DFT results

We ran the study of doping limits (r2SCAN+rVV10, against HSE06's band edges) on Mg2CdSe3 (Cc, no. 9) and found that its n-type doping limit below the conduction-band bottom is -0.30 eV and its p-type doping limit above the valence-band top is 0.25 eV.

When In3Al7Sb10 (C222, no. 21) is calculated with r2SCAN+rVV10, the density is 4.74 g/cm³, the energy above competing phases is 5 meV/atom and the cohesive energy is 3.33 eV/atom.